Calculated properties

According to HSE06 ΔSCF on r2SCAN geometries, an O atom (neighbours Ga at 1.82 Å (which has 4 O), Zn at 1.91 Å (4 O), In at 2.17 Å (5 O); 2.77 Å from the defect) at interstitial H (charge -1; as H on metal; nearest metals In at 1.8 Å, Zn at 1.9 Å, Zn at 2.5 Å, Zn at 3.0 Å and Zn at 3.0 Å) in amorphous In-Ga-Zn oxide (In:Ga:Zn = 1:3:6) (remark: not checked against measurements; a learned potential made the glass; usually not the lowest form at this charge; without the cell's charged background, about 0.2 eV higher per unit of positive charge) has an O 1s core-level shift (CLS) from the mean O binding energy in the pristine film of -0.40 eV.

At the LAK ΔSCF on r2SCAN geometries level, an O atom (neighbours Ga at 1.87 Å (which has 4 O), Zn at 2.06 Å (5 O), In at 2.15 Å (4 O), Zn at 2.34 Å (3 O); 2.36 Å from the defect) at an O vacancy with one H 2.9 Å away (charge -1; as H on metal; the missing O was bonded to 2 In and 2 Ga; the metals nearest to the vacant site are Zn at 0.9 Å, In at 2.2 Å, In at 2.4 Å, Ga at 2.6 Å and Zn at 3.4 Å) in amorphous phase of In-Ga-Zn-O with 2:3:1 cation stoichiometry (remark: not checked against measurements; a learned potential made the glass; metals trap two of the electrons, and in HSE06 such forms are almost never as stable as charge +1; without the cell's charged background, about 0.2 eV higher per unit of positive charge) shows an O 1s core-level shift (CLS) from the mean O binding energy in the pristine film of 0.05 eV.

At the LAK ΔSCF on r2SCAN geometries level, an O atom (neighbours Ga at 1.85 Å (which has 4 O), Zn at 2.03 Å (4 O), Zn at 2.04 Å (4 O), Zn at 2.07 Å (5 O)) in gallium zinc oxide (amorphous, 1 Ga per 1 Zn) (defect-free, melt-quenched sample 8) (remark: not checked against measurements; a learned potential made the glass) shows an O 1s core-level shift (CLS) from the mean O binding energy in the pristine film of 0.04 eV.

At the HSE06 ΔSCF on r2SCAN+rVV10 geometries level, an O atom (bonded to 3 Si of the surface) of adsorbed atomic O on adsorbate-free 4H-SiC(11-20) surface (coverage = 0.93/nm2) (remark: not checked against measurements; a bond of the surface opens) shows an O 1s XPS peak shift in binding energy, referenced to O with 2 bonded H neighbours in H2O vapour of -2.22 eV.

At the PBEsol ΔSCF on r2SCAN+rVV10 geometries level, an O atom (bonded to N) of intact adsorbed N2O on pristine anatase TiO2(101) (coverage = 0.86/nm2) (remark: not checked against measurements; less sure, as electrons probably drifted into a level that the hole pulls down) shows an O 1s BE shift (reference: O attached to N in N2O vapor) of -1.14 eV.

At the PBEsol ΔSCF on HSE06 geometries level, an O atom (bonded to 3 In at 2.03 to 2.16 Å; 3.0 Å from the defect's centre; 4.2 Å into the amorphous In2O3 from the interface) at an O vacancy (charge 0; 1.3 Å into the amorphous In2O3 from the interface) in a stack of a-HfO2/a-In2O3 stack (remark: atoms' shifts narrowly missed their lab check; one small model of the interface) shows an O 1s core-level shift with respect to the mean binding energy in the interior of a-In2O3 without the defect of -0.65 eV, an O 1s initial-state shift with respect to the average binding energy in the interior of the amorphous In2O3 without the defect of -0.50 eV and a final-state contribution to the O 1s core-level shift relative to the mean line inside defect-free amorphous In2O3 of -0.15 eV.

According to PBEsol ΔSCF on HSE06 geometries, an O atom (bonded to 2 Si at 1.65 to 1.66 Å with an angle of 142°; 2.1 Å from the defect's centre; 0.1 Å into the Si0.5Ge0.5 from the Si0.5Ge0.5/SiO2 interface at the channel's upper face) at a Si dangling bond (backed by one Ge, one O and one Si) with added F (charge 0; 0.2 Å into the Si0.5Ge0.5 from the Si0.5Ge0.5/SiO2 interface at the channel's upper face) in a stack of HfO2 with an interfacial layer of SiO2 on Si0.5Ge0.5(001) strained to match silicon (remark: atoms' shifts narrowly missed their lab check; one small model of the interface; the alloy is an ordered stand-in) has an O 1s core-level shift relative to the same atom in the defect-free structure of 0.15 eV, an initial-state O 1s binding energy shift relative to the same atom in the defect-free structure of 0.15 eV and a final-state (screening) contribution to the O 1s binding energy shift relative to the same atom in the defect-free structure of 0.00 eV.

At the HSE06 ΔSCF level, an O atom (bonded to 1 Al at 1.76 Å, 1 Zn at 2.00 Å and 1 In at 2.11 Å; 2.4 Å from the defect's centre; 1.8 Å into the amorphous InGa3Zn2O8 from the interface) at N on O's site with added H (charge +4; spin moment 2 μB; 0.4 Å into the amorphous InGa3Zn2O8 from the interface) in a stack of amorphous Al2O3 on amorphous InGa3Zn2O8 (remark: atoms' shifts narrowly missed their lab check; one small model of the interface; the mean of any spin-split line; includes a wider rearrangement of the stack; an unsure alignment) shows an O 1s core-level shift relative to the same atom in the defect-free structure of 0.74 eV.

According to HSE06 ΔSCF on r2SCAN geometries, an O atom (neighbours In at 2.08 Å (which has 5 O), In at 2.09 Å (5 O), Zn at 2.18 Å (5 O), In at 2.38 Å (5 O); 1.88 Å from the defect) at an O vacancy (charge +2; the missing O was bonded to 2 In and 1 Zn; nearest metals Zn at 2.3 Å, In at 2.3 Å, In at 2.5 Å, Zn at 3.0 Å and Zn at 3.1 Å) in indium zinc oxide (amorphous, 5 In per 1 Zn) (remark: not checked against measurements; a learned potential made the glass; without the cell's charged background, about 0.2 eV higher per unit of positive charge) has an O 1s core-level shift (CLS) from the mean O binding energy in the pristine film of 0.64 eV.

According to PBEsol ΔSCF on HSE06 geometries, an O atom (bonded to 3 Al at 1.71 to 1.95 Å; 2.1 Å from the defect's centre; 0.9 Å into the amorphous Al2O3 from the interface) at an O vacancy (charge +2; 1.9 Å into the amorphous Al2O3 from the interface) in a stack of Al2O3 (amorphous) on Ga2O3(-201) (β phase) (remark: atoms' shifts narrowly missed their lab check; one small model of the interface; the glass has partly ordered) has an O 1s core-level shift relative to the same atom in the defect-free structure of 1.09 eV, an initial-state O 1s binding energy shift relative to the same atom in the defect-free structure of 1.25 eV and a final-state (screening) contribution to the O 1s binding energy shift relative to the same atom in the defect-free structure of -0.16 eV.

At the HSE06 ΔSCF on r2SCAN+rVV10 geometries level, an O atom (in C6H14O2Ti; bonded to C and Ti, and to Hf of the surface) of the adsorbed product of the step O-H* + O-Ti(OiPr)3* → (O)2Ti(OiPr)2* + iPrOH (earlier: Ti(OiPr)4 binds at O-H and loses OiPr as iPrOH) on hydroxylated monoclinic HfO2(-111), with 2.3 terminal OH and 2.3 bridging OH per nm² (coverage 0.76 per nm²) (remark: not checked against measurements; the product may have lower forms) shows an O 1s binding energy shift referenced to the O bonded to C and Ti in gas-phase TTIP of -0.39 eV.

According to PBEsol ΔSCF on HSE06 geometries, an O atom (bonded to 1 Si at 1.67 Å and 2 Hf at 2.12 to 2.31 Å; 5.3 Å from the defect's centre; 0.5 Å into the monoclinic HfO2 from the interface) at an O vacancy (charge 0; 1.9 Å into the amorphous SiO2 from the interface) in a stack of m-HfO2(001)/a-SiO2 heterostructure (remark: atoms' shifts narrowly missed their lab check; one small model of the interface) has an O 1s core-level shift relative to the same atom in the defect-free structure of -0.04 eV, an initial-state O 1s binding energy shift relative to the same atom in the defect-free structure of -0.04 eV and a final-state (screening) contribution to the O 1s binding energy shift relative to the same atom in the defect-free structure of 0.00 eV.

At the r2SCAN ΔSCF level, an O atom (of a hydroxyl; neighbours Ga at 1.88 Å (which has 4 O), In at 2.11 Å (4 O); H at 1.005 Å; 1.0 Å from the defect) at interstitial H (charge +1; as a hydroxyl; nearest metals Ga at 2.4 Å, Ga at 2.5 Å, In at 2.6 Å, Ga at 2.7 Å and In at 3.0 Å) in amorphous phase of In-Ga-Zn-O with 1:2:1 cation stoichiometry (remark: a learned potential made the glass; without the cell's charged background, about 0.2 eV higher per unit of positive charge) shows an O 1s core-level shift (CLS) from the mean O binding energy in the pristine film of 1.53 eV.

At the LAK ΔSCF on r2SCAN geometries level, an O atom (bonded to 3 Al at 1.76 to 2.01 Å; 3.5 Å from the defect's centre; 3.5 Å into the amorphous Al2O3 from the electrode's outer plane) at La on Al's site (2.4 Å into the amorphous Al2O3 from the electrode's outer plane) in a stack of amorphous Al2O3 capacitor with Mo(110) electrodes and 6.2 excess O atoms per nm² (remark: atoms' shifts narrowly missed their lab check; one small model of the interface; the stack has a lower, rebuilt form; the shift's zero is unsure by a few tenths of an eV) shows an O 1s XPS chemical shift from the mean binding energy 3–5.5 Å from the metal electrode in defect-free amorphous Al2O3 of -0.05 eV.

According to HSE06 ΔSCF on r2SCAN geometries, the O atom (of those within 4 Å) whose 1s level changes most at an O vacancy (charge 0) in amorphous In-Ga-Zn oxide (In:Ga:Zn = 1:1:4) (remark: not checked against measurements; a learned potential made the glass; some sites may ionize in a larger cell; some sites include a lasting rearrangement of the glass) has a mean O 1s core-level binding-energy shift over 25 sites (relative to the O mean in the defect-free film) of 0.01 eV, an Eb(O 1s, lowest of 25 sites) − Eb(O 1s, defect-free film mean) of -0.62 eV, a shift in O 1s core-electron binding energy (ΔCEBE) from the O average of the film without defects, maximum of 25 sites of 0.73 eV, a site-to-site variation (1σ) in the O 1s core-level shift across 25 sites of 0.37 eV, an O 1s core-level binding energy shift relative to the O average in the defect-free film, averaged over the 5 sites bonded to 1 Ga and 3 Zn of 0.14 eV and an O 1s core-level binding energy shift relative to the O average in the defect-free film, averaged over the 3 sites bonded to 2 In and 2 Zn of 0.29 eV.

At the LAK ΔSCF on r2SCAN geometries level, an O atom (bonded to 3 Hf at 2.00 to 2.14 Å; 2.7 Å from the defect's centre; 4.3 Å into the monoclinic HfO2(001) from the electrode's outer plane) at Mg on Hf's site (2.9 Å into the monoclinic HfO2(001) from the electrode's outer plane) in a stack of monoclinic HfO2(001) between Ti3AlC(001) electrodes (remark: atoms' shifts narrowly missed their lab check; one small model of the interface; the stack's own moments are left out) shows an O 1s core-level shift relative to the same atom in the defect-free structure of -0.60 eV.

At the LAK ΔSCF on r2SCAN geometries level, the O atom (of those within 4 Å) whose 1s level changes most at an O vacancy (charge +2) in amorphous In-Ga oxide (In:Ga = 1:5) (remark: not checked against measurements; a learned potential made the glass; without the cell's charged background, about 0.2 eV higher per unit of positive charge; some sites aren't minima in HSE06; most sites include a lasting rearrangement of the glass) shows a mean O 1s core-level binding-energy shift over 38 sites (relative to the O mean in the defect-free film) of 0.43 eV, an Eb(O 1s, lowest of 38 sites) − Eb(O 1s, defect-free film mean) of -1.08 eV, a shift in O 1s core-electron binding energy (ΔCEBE) from the O average of the film without defects, maximum of 38 sites of 1.35 eV, an O 1s core-level shift (CLS) averaged over the 4 sites with 2 Ga as bonded neighbours and referenced to the mean O binding energy in the defect-free film of -0.85 eV, an O 1s core-level shift (CLS) averaged over the 20 sites with 3 Ga as bonded neighbours and referenced to the mean O binding energy in the defect-free film of 0.79 eV and an O 1s core-level binding energy shift relative to the O average in the defect-free film, averaged over the 4 sites bonded to 2 In and 2 Ga of 0.67 eV.

At the r2SCAN ΔSCF level, the O atom (of those within 4 Å) whose 1s level changes most at an O vacancy (charge 0) in amorphous phase of In-Ga-Zn-O with 3:1:1 cation stoichiometry (remark: not checked against measurements; a learned potential made the glass; some sites may ionize in a larger cell; some sites aren't minima in HSE06; some sites include a lasting rearrangement of the glass) shows a mean O 1s core-level binding-energy shift over 31 sites (relative to the O mean in the defect-free film) of 0.10 eV, an Eb(O 1s, lowest of 31 sites) − Eb(O 1s, defect-free film mean) of -0.62 eV, a shift in O 1s core-electron binding energy (ΔCEBE) from the O average of the film without defects, maximum of 31 sites of 0.83 eV, a site-to-site variation (1σ) in the O 1s core-level shift across 31 sites of 0.42 eV, an O 1s core-level binding energy shift relative to the O average in the defect-free film, averaged over the 3 sites bonded to 2 In and 1 Ga of 0.01 eV and an avg. ΔBE(O 1s) (3 sites bonded to 2 In + 1 Ga + 1 Zn, vs. mean O BE of the defect-free film) of 0.31 eV.

At the HSE06 ΔSCF on r2SCAN geometries level, a defect pair of an Al-for-Si substitution and K in an interstitial position in quartz (O2Si) in P3221 (charge 0, atom: O with 1 Si at 1.58 Å, 1 Al at 1.76 Å and 1 K at 2.38 Å, 1.8 Å from the defect) (remark: such values missed their lab check) shows an O 1s BE shift vs. pristine crystal of -1.18 eV.

According to HSE06 ΔSCF on r2SCAN geometries, an O atom (of a hydroxyl; neighbours In at 2.11 Å (which has 5 O), In at 2.17 Å (5 O); H at 0.974 Å; 0.97 Å from the defect) at interstitial H (charge -1; as a hydroxyl; nearest metals Ga at 2.5 Å, In at 2.7 Å, In at 2.8 Å, In at 3.2 Å and Ga at 3.2 Å) in amorphous phase of In-Ga-Zn-O with 1:4:1 cation stoichiometry (remark: a learned potential made the glass; metals trap two of the electrons, and in HSE06 such forms are almost never as stable as charge +1; without the cell's charged background, about 0.2 eV higher per unit of positive charge) has an O 1s core-level shift (CLS) from the mean O binding energy in the pristine film of 0.61 eV.

At the HSE06 ΔSCF on r2SCAN geometries level, an O atom (of a hydroxyl; neighbours Ga at 1.97 Å (which has 4 O), In at 2.16 Å (5 O), Zn at 2.35 Å (5 O); H at 0.994 Å; 0.99 Å from the defect) at interstitial H (charge +1; as a hydroxyl; nearest metals Ga at 2.3 Å, In at 2.5 Å, Ga at 2.8 Å, In at 2.9 Å and Zn at 3.0 Å) in amorphous phase of In-Ga-Zn-O with 5:1:3 cation stoichiometry (remark: a learned potential made the glass; includes a lasting rearrangement of the glass; without the cell's charged background, about 0.2 eV higher per unit of positive charge) shows an O 1s core-level shift (CLS) from the mean O binding energy in the pristine film of 1.78 eV.

At the r2SCAN ΔSCF on r2SCAN+rVV10 geometries level, an O atom (in CHO2; bonded to C; accepting 2 H bonds from O) of reacted HCOOH (split into CHO2 (on Zn) and H (on O)) on hydroxylated wurtzite ZnO(10-10), with 3.0 terminal OH, 3.0 bridging OH and 3.0 H2O per nm² (coverage 0.75 per nm²) (remark: not checked against measurements; other products may be lower) shows an O 1s BE shift (reference: O attached to C in HCOOH vapor) of -2.25 eV, an initial-state contribution to the oxygen 1s chemical shift from oxygen bonded to carbon in HCOOH vapour of -0.27 eV and a core-hole screening part of the O 1s CLS relative to O bonded to C in an isolated HCOOH molecule of -1.98 eV.

According to r2SCAN ΔSCF on HSE06 geometries, an O atom (bonded to 3 Al at 1.78 to 1.94 Å; 2.2 Å from the defect's centre; 5.3 Å into the amorphous Al2O3 from the other interface) at an O vacancy (charge +2; 5.2 Å into the amorphous Al2O3 from the interface) in a stack of a-Al2O3/a-In3GaZn2O8 stack (remark: atoms' shifts narrowly missed their lab check; one small model of the interface; includes a wider rearrangement of the stack) has an O 1s core-level shift with respect to the mean binding energy in the interior of a-Al2O3 without the defect of 1.14 eV.

At the PBEsol ΔSCF on HSE06 geometries level, an O atom (bonded to 1 B at 1.33 Å and 1 Si at 1.66 Å with an angle of 145°; bonded to the added B; 0.3 Å into the Si from the interface) at a Si dangling bond (backed by two Si and one O) with B in place of the Si (charge 0; 1.1 Å into the Si from the interface) in a stack of HfO2 on Si(001) (remark: atoms' shifts narrowly missed their lab check; one small model of the interface; includes this model's interface dipole) shows an O 1s core-level shift with respect to the mean binding energy in the interior of a-HfO2 without the defect of 1.07 eV, an O 1s initial-state shift with respect to the average binding energy in the interior of the amorphous HfO2 without the defect of 1.00 eV and a final-state contribution to the O 1s core-level shift relative to the mean line inside defect-free amorphous HfO2 of 0.07 eV.